Formula, Space group, System, Functional, WF [eV], observed
La4Sb3O4 (101), "I4/mmm, tetragonal", -, r2SCAN+rVV10, 3.2, -
KSn3Te4, Cmmm, "(010) surface, another cut", DFT (PBEsol), 4.4, -
α-IrV (021), "Cmmm, orthorhombic", -, DFT (r2SCAN), 4.9, -
Lu3Si4, Immm, (114) surface, DFT (r2SCAN), 3.9, -
TaZr5Si4 (100), "P4/m, tetragonal", -, r2SCAN+rVV10, 3.6, -
Ni3CoSi8 (100), "Pm-3m, cubic", no spin, RPBE, 4.5, -
SnSc2O2 (101), "I4/mmm, tetragonal", -, DFT (r2SCAN), 3.4, -
Sc4SiTe3 (011), "P2/c, monoclinic", -, DFT (r2SCAN), 3.4, -
Cr, Im-3m, (110) surface, DFT (r2SCAN), 4.7, Cr (Im-3m): work function = 4.5 eV (in vacuum)
Cr2VB4 (001), "Immm, orthorhombic", -, DFT (r2SCAN), 4.1, -
La3Pt4Al7, C2/m, (20-1) surface, r2SCAN+rVV10, 3.9, -
Th5Ge3 (10-11), "P6_3/mcm, hexagonal", -, r2SCAN+rVV10, 3.2, -